Task: estimate the LAK on r²SCAN geometries result for an O vacancy (charge +1; the missing O was bonded to 1 In, 1 Ga and 1 Zn; nearest metals Ga at 1.7 Å, In at 2.0 Å, Zn at 2.3 Å, In at 3.2 Å and Zn at 3.4 Å) in In-Ga-Zn oxide (amorphous, 4:2:3 metal atomic ratio) (remark: not checked against measurements; a learned potential made the glass; this form is never the stable one in HSE06).
Answer: square root of the second central moment of the full EPR spectrum due to In, Ga and H hyperfine interactions 81.4 mT, overall ESR hyperfine broadening from In, Ga and H nuclei (standard deviation σ, single dominant nucleus excluded) 45.3 mT and effective fraction of the ~170-atom cell over which the spin is delocalised (participation ratio) 0.056

Q: What does transition-state theory on r²SCAN+rVV10 give for the reaction GaCH3(g) + H* → GaH(CH3)* (insertion in a surface bond) at a surface Ge atom next to Si on H/Si(001)-(2×1) surface (2.36 nm² supercell) (remark: not checked against measurements)?
A: The common logarithm of the rate coefficient in s⁻¹ for reaction from the adsorbed state at T = 800 °C is 8.7 and the common logarithm of the rate coefficient in s⁻¹ for reaction from the adsorbed state at T = 1000 °C is 9.3.